First-principles data

Formula & Symmetry & Theory & Result \\
\hline
Y5Mg4Pd & P4/mmm & DFT (r2SCAN) & occupation n_4d per Y atom 2.4; occupied Y 4d band centre relative to E$_{F}$ -1.28 eV; occupation n_4d per Pd atom 9.3; occupied Pd 4d band centre relative to E$_{F}$ -3.26 eV \\
GeH4 & P212121 & r²SCAN+rVV10 shifted to the HSE06 gap & n$_{a}$(589 nm) 1.63; n$_{b}$(589 nm) 1.64; index of refraction along c at a wavelength of 589 nm 1.64 \\
cubic Ti$_{3}$Mo & #225 & DFT (r2SCAN) & Im ε$_{inter}$ at ħω = 3 eV 16; Im ε$_{inter}$ at ħω = 5 eV 9.3 \\
TbMnSi & Pnma & DFT (r2SCAN) & nearest-neighbour bond length d(Mn–Si) 2.55 angstrom; nearest-neighbour bond length d(Tb–Si) 2.99 angstrom \\